Calculated properties

compound	case	theory	remark	result
MnP-type palladium monosilicide	-	r²SCAN	not checked against measurements	contribution of open sheets to the total Fermi surface area 49 %; relative Fermi surface area of closed electron-like pockets 51 %
gas-phase dissociative ionization e⁻ + n-C3F7I → CF3CF2CFI + F⁺ + 2 e⁻	parent molecule: heptafluoro-1-iodopropane	r²SCAN-D4//ωB97X-D3(BJ)	-	thermodynamic threshold (T = 0 K) 22.21 eV
a-InGaZnO4 (low density, 4.75 g/cc)	Zn atom (neighbours O at 1.84, 1.85 and 1.93 Å; nearest metal In at 2.95 Å; 3.83 Å from the defect) at interstitial H (charge +1; as a hydroxyl; nearest metals In at 2.6 Å, In at 2.6 Å, Zn at 3.7 Å, Zn at 3.7 Å and Zn at 3.8 Å)	r²SCAN	not checked against measurements; a learned potential made the glass; without the cell's charged background, about 0.2 eV higher per unit of positive charge; with the core hole its sign may differ	initial-state Zn 1s binding energy relative to the average for zinc in the defect-free film 0.81 eV; initial-state zinc 1s core-electron binding energy minus that of the same atom without the defect 0.71 eV
reaction Mo(N(CH3)2)2* → Mo(CH3NCH2)(N(CH3)2)* + H* on Mo/N-terminated β-Mo2N(001)	-	RPBE//rev-vdW-DF2	the barrier may be too low, as DFT didn't follow the whole path	Ea from the adsorbed reactant 0.67 eV
bare copper(111)	bis(ethylcyclopentadienyl)ruthenium adsorbed on a full inhibitor layer of butylphosphonic acid (bound by BuPO3H2 → PC4H10O3* + ½ H2; 5.4 per nm²), less one molecule per cell,, at a gas pressure of 10 Pa, in a 1.48 nm² simulation cell	transition-state theory on r²SCAN+rVV10	not checked against measurements; the reference layer relaxed to a lower form; with estimated vibrations	log10(equilibrium coverage) of the molecularly adsorbed species at 250 °C, as a fraction of sites and with reactions neglected -10.1
clean β-Ga2O3(010)	ligand transfer O* + SF4 → O-SF3* + F*, which hands F to a top Ga atom (originally bonded to 3 O), A = 1.37 nm² per surface cell	r²SCAN+rVV10	not checked against measurements; a lower path may exist; no saddle was found; the surface is metastable, as it has a lower form	ΔE‡ relative to the initial state 0.00 eV
NH2/OH/NH-terminated amorphous Si2N2O (1.7, 3.4 and 3.4 groups/nm², respectively)	reaction O-H* + PH2(tBu) → O-PH(tBu)* + H2 (PH2(tBu) = (tert-butyl)phosphine), slab cell with a surface area of 1.18 nm²	r²SCAN+rVV10	not checked against measurements; its edge-sharing tetrahedra may be unusually reactive; one patch of a glass that a learned potential made; the slab has a lower form	ΔEr for non-interacting reactants going to non-interacting products -0.35 eV
silicon	N–Zn defect pair (N_Si–Zn_Si), charge 0, spin 1/2, about Cs symmetry, nucleus: Si with 3 Si at 2.32 to 2.36 Å and 1 Zn at 2.48 Å, with the most spin, mean of 2 alike	r²SCAN on HSE06 geometries	the isotropic part lacks core polarization	Si-29 contact hyperfine constant -72.2 MHz; ²⁹Si anisotropic HFCC A_aniso (A∥ = A_iso + 2A_aniso) -19.0 MHz